When an O atom (bonded to 4 In; 3.09 Å from the defect) at an O vacancy (charge 0; the missing O was bonded to 3 In; nearest metals In at 1.7 Å, In at 2.0 Å, In at 2.6 Å, In at 3.8 Å and In at 3.8 Å) in glassy In₂O₃ is calculated with HSE06 on r2SCAN geometries (remark: such values missed their lab check; a learned potential made the glass; it may ionize in a larger cell), the oxygen-17 quadrupolar coupling C_Q is 2.69 MHz.
When the etch step (*O)2SiF2 + COF2(g) → (*O)SiF3 + *OCOF (COF2 breaking the Si-O back bond) on α-quartz SiO₂(0001) with a silanol number of 9.7 OH/nm² (all geminal) (periodic slab with a lateral area of 1.44 nm²) is calculated with r2SCAN+rVV10, the d(Si–F) of the new bond in the product is 1.56 angstrom and the d(O–C) of the new bond in the product is 1.32 angstrom.
We ran HSE06 on r2SCAN geometries on an In atom (bonded to 4 O and 1 H; to 4 O without the defect; 2.17 Å from the defect) at interstitial H (charge -1; as H on metal; nearest metals In at 1.8 Å, Zn at 2.0 Å, In at 2.2 Å, In at 2.7 Å and Zn at 2.8 Å) in glassy InGaZnO₄ (remark: such values missed their lab check, which had only other elements; a learned potential made the glass; usually not the lowest form at this charge; the sign means little, as η is near 1) and found that its ¹¹⁵In nuclear quadrupole coupling constant (C_Q) is -302 MHz.
When the elementary step *SiCl₂F₂ → *SiCl₂F + *F on the Si/Ti-terminated (131) facet of TiSi₂ (C54 structure, a < b < c) is calculated with optB88-vdW//rev-vdW-DF2 (remark: not checked against measurements), the ΔE of reaction with adsorbates at infinite separation is -1.96 eV.
We ran r2SCAN+rVV10 on the band of the Si-H stretch of SiH bonded to three Si (4 modes per cell) at the reacting site before the step Si-H* + SiCl4 → Si-SiCl3* + HCl on Si(100)-(2×1)-H phase with all dimers doubly occupied as H–Si–Si–H (lateral cell size 1.2 nm²) and found that its mean bond length ⟨r⟩ of the stretching bonds is 1.493 angstrom and its Cartesian interatomic force constant along the bond is 16.1 eV/Å².
When a surface W atom (bonded to 10 W, and to C and O of the adsorbate; 0.1 Å above the adsorbate-free surface's top heavy atom; one of 3 alike) beside the adsorbed product of the step Ru(dmbd)(CO)3 → Ru(dmbd)(CO)2* + CO* (dmbd = 2,3-dimethylbutadiene) on bare W(110) (coverage 0.88 per nm²) is calculated with r2SCAN ΔSCF on r2SCAN+rVV10 geometries (remark: its lab check passed, but had no case like this; the product may have lower forms), the W 4f7/2 XPS peak position on a Fermi-referenced binding-energy scale calibrated with one measured line is 31.33 eV, the W 4f7/2 binding energy shift relative to the substrate peak is -0.06 eV, the W 4f7/2 core-level shift excluding final-state screening, relative to the same line of the substrate is 0.07 eV and the final-state contribution to the W 4f7/2 core-level shift relative to the substrate peak is -0.13 eV.
We ran rev-vdW-DF2 on the reaction CH3CCH* → CH3CC* + H* on Si-terminated tetragonal MoSi2(112) (remark: this method missed its lab check) and found that its energy barrier for the surface reaction from the adsorbed initial state is 0.95 eV and its energy of the activated complex relative to the reactant in the gas phase is -1.21 eV.
When polar orthorhombic (Pca21) HfO₂ ((001)-oriented film under -2% epitaxial (biaxial) strain, coherent polarization switching through the tetragonal phase) is calculated with RPA@r2SCAN on r2SCAN+rVV10 geometries (remark: not checked against measurements), the ΔEsw (switching barrier) is 85.4 meV per formula unit.
We ran PBEsol on r2SCAN+rVV10 geometries on Ruddlesden-Popper Sr2TiO4 with 1 K for Sr and 1 Ta for Ti in 4 formula units (lowest arrangement found, stress-free, space group Pmm2, the ideal Ruddlesden-Popper cell's axes a ≤ b) (remark: not checked against measurements) and found that its average a-axis dynamical effective charge of titanium is 6.85 e, its mean Ti BEC along b is 6.85 e, its average c-axis Born charge of titanium is 5.09 e, its average a-axis dynamical effective charge of tantalum is 7.93 e, its mean Ta BEC along b is 7.93 e and its average c-axis Born charge of tantalum is 5.85 e.
When the aqueous conversion of [In(C2H3N3)(OH)(H2O)4]²⁺ (octahedral, singlet, ligand bound by 1 ring N, protonated at ring N) to [In(C2H2N3)(H2O)6]²⁺ (pentagonal bipyramidal, singlet, ligand bound by 1 ring N) (balanced by liquid water; ligand, in any protonation state: 1,2,3-triazole) is calculated with LC-ωPBE-D3(BJ)/SMD//B3LYP-D4 with no outer waters (remark: not checked against measurements), the standard free energy change ΔG° at 25 °C is 36.2 kJ/mol.
When wurtzite-type ZnO with strontium substituted on 33.3% of the cation sites (zero stress, single Zn₃₂Sr₁₆O₄₈ SQS, lowest-energy unconstrained switching path found, 48 f.u. reversed) is calculated with r2SCAN+rVV10 (remark: not checked against measurements; the path passes a structure below both polar states), the ΔEsw (switching barrier) is 10.1 meV per formula unit.
When the aqueous cleavage of the Ge-F bond of [GeF5-F]²⁻ by water (helped by HF) (3 further explicit waters, etchant at 1 mol/L, an alternative to the lowest path found, dissociative path) is calculated with LC-ωPBE-D3(BJ)/SMD//B3LYP-D4 (remark: this method missed its lab check; continuum solvation is poor at so high a charge), the activation free energy at 25 °C (largest rise from the reactants or any earlier minimum) is 87.8 kJ/mol.
When one Ag adatom on free-standing graphene with an isolated C vacancy at a biaxial tensile strain of 4% is calculated with RPBE on r2SCAN+rVV10 geometries (remark: the same calculation in r2SCAN+rVV10 missed its lab check), the E_bind at the most favourable binding site, free-atom reference, positive when bound is 1.89 eV, the saddle-point energy for passing through, measured from the free-atom limit is 0.03 eV, the ΔE_min (ref. adatom on pristine sheet) is -2.15 eV and the relative energy of the pass-through transition state (zero: adatom on pristine sheet) is -0.24 eV.
When the first transition state in the aqueous cleavage of the Si-N bond of Si(NH2)3-N(SiH3)2 (a cluster model of silicon nitride) by water (helped by H2PO4⁻) (3 further explicit waters, etchant at 1 mol/L, associative path; at this point: Si-O forms) is calculated with ωB97M-V/SMD//B3LYP-D4, the Wiberg bond order between the central Si and the leaving N is 0.77, the IAO net charge q(Si) of the central atom is 1.75 e, the charge of the departing N atom in the intrinsic atomic orbital basis is -1.32 e and the Si-O WBO (bond being formed) is 0.05.
We ran r2SCAN+rVV10 on polar o-HfO₂ with 6.25% of the cations replaced by Ti ((001) thin film, in-plane biaxial strain -2%, one Hf₃₀Ti₂O₆₄ quasirandom supercell, homogeneous ferroelectric switching along the Pbcm path in which O²⁻ penetrates the cation planes) (remark: not checked against measurements) and found that its ΔEsw (switching barrier) is 131.3 meV per formula unit, its relative energy of the reversed state (initial state = 0, dopants not redistributed) is 0.1 meV per formula unit and its Ps along c (ΔP/2) is 66.3 μC/cm².
We ran DD-PBE0 on amorphous indium gallium oxide (1:1 In:Ga) with one O replaced by Cl (at the position of a host O atom formerly bound to Ga (1.85 Å), Ga (1.88 Å) and Ga (2.04 Å)) (remark: a learned potential made the glass; not checked against measurements; one site in one model; the ion has left its site, so it's more like an interstitial near a neutral vacancy; includes a lasting rearrangement of the glass) and found that its (+/−) CTL below the CBM is -0.51 eV.
We ran GGA-PBEsol on silver at the Σ5 (310)[001] symmetric tilt grain boundary in fcc copper (solute concentration at the boundary of 1 atom/0.81 nm²) (remark: the same calculation in r2SCAN missed its lab check) and found that its lowest segregation energy, referenced to a substitutional site in bulk Cu (negative values favour segregation) is -0.77 eV.
When the reaction Rh(Me-amd)* → Rh(CH3NC(CH3)NCH2)* + H* on Rh(111) (Me-amd: N,N'-dimethylacetamidinate) is calculated with RPBE//rev-vdW-DF2, the energy barrier for the surface reaction from the adsorbed initial state is 0.82 eV.
When the gas-phase reaction RhCl2 → RhCl + Cl is calculated with ωB97M(2)//PBE0-D3(BJ) (remark: not checked against measurements; spin-orbit coupling is treated only roughly), the bond dissociation enthalpy, ΔH_298 is 311.1 kJ/mol.
When polar Pca2₁ HfO₂ containing Al on 12.5% of cation sites together with compensating O-site vacancies on 3.12% of O sites (film orientation (001), -2% biaxial strain, Hf₂₈Al₄O₆₂ simulation cell, one quasi-random structure) is calculated with r²SCAN (remark: not checked against measurements; a more distorted form of the stress-free polar phase is lower), the a is 5.172 angstrom, the b-axis lattice constant is 4.883 angstrom and the lattice parameter c is 5.097 angstrom.
We ran ωB97M-V/SMD//B3LYP-D4 on the wet chemical oxidation of the Ge-Si bond in SiGe (cluster model GeH(SiH₃)F-SiH₃) by HO₂⁻ in water (3 additional explicit water molecules, 1 M etchant, stepwise oxidation) (remark: this method missed its lab check) and found that its electronic energy change on forming the reactant complex from the isolated reactants is -38.7 kJ/mol, its ΔEel (separated reactants → INT1 adduct) is -43.6 kJ/mol, its electronic energy of the second intermediate relative to the separated reactants (with the bond whole) is -59.2 kJ/mol, its electronic energy of the third transition state relative to the separated reactants (Ge-O forms, Ge-Si breaks, O-O breaks and H transfer) is -35.9 kJ/mol and its ΔE_elec of the product complex vs. separated reactants is -532.9 kJ/mol.
We ran r2SCAN on r2SCAN+rVV10 geometries on a surface Ru atom (bonded to 6 Al and 4 Ru, and to Cl and Al of the adsorbate; 0.1 Å above the adsorbate-free surface's top heavy atom) beside reacted AlMeCl2 (split into CH3AlCl (on Ru) and Cl (on Al and Ru)) on bare RuAl(110) (coverage 1.00 per nm²) (remark: other products may be lower) and found that its ground-state QTAIM charge of Ru is -1.69 e and its Bader charge on core-ionised Ru, counting the hole's positive charge is -1.50 e.
When Si-H oxidation of SiH₃-H by CH3COOOH(aq) (+3 explicit H2O, 1 M etchant, 1-step oxidation) is calculated with ωB97M-V/C-PCM//B3LYP-D4 (remark: this method missed its lab check), the activation free energy at 25 °C (largest rise from the reactants or any earlier minimum) is 146.5 kJ/mol and the log10 of the per-bond transition state theory rate in s⁻¹ at 25 °C in 1 M etchant is -12.9.
We ran PBEsol on r2SCAN+rVV10 geometries on bulk polar (Pca21) Hf0.5Zr0.5O2 (ordered alloy, at -1% biaxial strain in its (111) plane) (remark: not checked against measurements) and found that its optical permittivity normal to (111) is 5.3.